## Mn3Fe2 [R-3m, #166]
r2SCAN meta-GGA results
Fermi-level DOS projected onto Mn 3d orbitals (per eV per Mn atom): 0.60
Fermi-level DOS projected onto Fe 3d orbitals (per eV per Fe atom): 0.55

## Nb2CrSi2 [P4/mbm]
r2SCAN meta-GGA results
Fermi-level DOS projected onto Nb 4d orbitals (per eV per Nb atom): 0.65
Fermi-level DOS projected onto Cr 3d orbitals (per eV per Cr atom): 0.65
Fermi-level DOS projected onto Si 3p orbitals (per eV per Si atom): 0.047

## La8P3OSe4 [R-3m, #166]
r²SCAN+rVV10 results
Fermi-level DOS projected onto La 5d orbitals (per eV per La atom): 0.57
Fermi-level DOS projected onto La 4f orbitals (per eV per La atom): 0.10
Fermi-level DOS projected onto P 3p orbitals (per eV per P atom): 0.059
Fermi-level DOS projected onto O 2p orbitals (per eV per O atom): 0.033
Fermi-level DOS projected onto Se 4p orbitals (per eV per Se atom): 0.060

## Sc6Ge2SeS3 [C2/m, #12]
r2SCAN meta-GGA results
Fermi-level DOS projected onto Sc 3d orbitals (per eV per Sc atom): 0.49
Fermi-level DOS projected onto Ge 4s orbitals (per eV per Ge atom): 0.002
Fermi-level DOS projected onto Ge 4p orbitals (per eV per Ge atom): 0.11
Fermi-level DOS projected onto Se 4p orbitals (per eV per Se atom): 0.063
Fermi-level DOS projected onto S 3p orbitals (per eV per S atom): 0.045